First-principles data

We ran transition-state theory on r2SCAN+rVV10 on the reaction O-[C3H9Si]* + InCp → O-In* + [C3H9Si]C5H5 (InCp = (cyclopentadienyl)indium) at a full inhibitor layer of (dimethylamino)trimethylsilane (bound by SiMe3(NMe2) + H* → SiC3H9* + C2H7N; 2.8 per nm²) on amorphous SiO2 with 4.1 OH/nm² (1.45 nm² cell, gas at 10 Pa) (remark: not checked against measurements; one patch of a glass that a learned potential made; the slab has a lower form; with estimated vibrations) and found that its base-10 logarithm of the per-site net rate in s⁻¹ at 150 °C, assuming no competing reactions is -23.8, its base-10 logarithm of the per-site net rate in s⁻¹ at 250 °C, assuming no competing reactions is -19.1 and its base-10 logarithm of the per-site net rate in s⁻¹ at 350 °C, assuming no competing reactions is -15.8.